First-principles data

TiCr5 [C2/m], -2.4% biaxial strain in the (010) plane, other dimensions held; DFT (PBEsol); electronic density of states near the Fermi level (within about 0.2 eV) 0.610 states/eV per atom; strain energy 23.98 meV atom⁻¹; average in-plane stress (tensile positive) -14.46 GPa
Ge4C [R3m], +2% biaxial strain in the (0001) plane; r2SCAN+SOC; electronic density of states near the Fermi level (within about 0.2 eV) 0.087 states/eV per atom; strain energy 8.863 meV atom⁻¹; average in-plane stress (tensile positive) 3.720 GPa
AlPt2ScCa [I-4m2]; mBEEF; electronic density of states near the Fermi level (within about 0.2 eV) 0.513 states/eV per atom
TaHfB4 [Pmmm], in the HfZrB4 lattice; WC; electronic density of states near the Fermi level (within about 0.2 eV) 0.257 states/eV per atom
MoSi4C5 [P3m1]; GFN1-xTB (tight binding); electronic density of states near the Fermi level (within about 0.2 eV) 0.312 states/eV per atom
GaMn2Ti [Fm-3m], +2.4% (001) biaxial strain; MGGAC (remark: doubtful); electronic density of states near the Fermi level (within about 0.2 eV) 0.704 states/eV per atom; Fermi-surface average of v_F 4.127 10⁵ m/s; spin polarization P close to the Fermi level -34.05 %; maximum local spin moment 3.457 Bohr magnetons
NbTiSi4 [F222]; HSE06 hybrid DFT; electronic density of states near the Fermi level (within about 0.2 eV) 0.203 states/eV per atom
W [Pm-3n], +1.5% biaxial strain in the (001) plane; mBEEF; electronic density of states near the Fermi level (within about 0.2 eV) 0.304 states/eV per atom; strain energy 15.15 meV atom⁻¹; average in-plane stress (tensile positive) 10.25 GPa
WGe [P2_13]; DFT (PBEsol); electronic density of states near the Fermi level (within about 0.2 eV) 0.617 states/eV per atom
AlY2Si2 [Immm], -1% (001) biaxial strain; SCAN+rVV10; electronic density of states near the Fermi level (within about 0.2 eV) 0.435 states/eV per atom
Cr4TaTi [F-43m], -1% (110) biaxial strain; SCAN+rVV10; electronic density of states near the Fermi level (within about 0.2 eV) 0.567 states/eV per atom; strain energy 2.854 meV atom⁻¹; average in-plane stress (tensile positive) -3.637 GPa
Ru3W [Cmmm], in the WMo3 lattice; rev-vdW-DF2; electronic density of states near the Fermi level (within about 0.2 eV) 1.929 states/eV per atom; Fermi-surface average of v_F 2.583 10⁵ m/s